Simulation summary

[DFT (PBEsol)] BeGaAlSe₄ [I-4, No. 82], -0.8% isotropic strain within the (001) plane (remark: without LO-TO splitting): ω_max(Γ) = 492 1/cm
[MS-PBEl] MoCo₂Al₃ [P4/mmm, No. 123]: N(E) within ~0.2 eV of E_F = 0.678 states/eV per atom